Calculated properties

Compound & System & Functional & Outward dipole change Δμ per cell (TS − initial surface) [e Å] & Δμ⊥ of the cell (outward), products adsorbed relative to the surface before the step [e Å] \\
\hline
clean AlAs(110) & reaction Si2H6(g) → SiH3* + SiH3* (dissociative adsorption; SiH3 goes to the Al atom and SiH3 to the As atom) at two bonded surface atoms (bare Al and bare As), 1.36 nm² cell & r²SCAN+rVV10 & -0.06 & -0.03 \\